Computed values

According to r2SCAN on HSE06 geometries, a Tc-for-Ga substitution in monoclinic Ga2O3 (charge +2, spin 1, on the Ga site with 6 O at a mean 2.00 Å, about C1 symmetry, nucleus: Ga with 4 O at 1.81 to 1.91 Å, 3.41 Å from the atom with the most spin) has a ⁶⁹Ga quadrupole coupling constant of 30.6 MHz and a N↑ − N↓ in the atom's Voronoi cell of 0.006 electrons.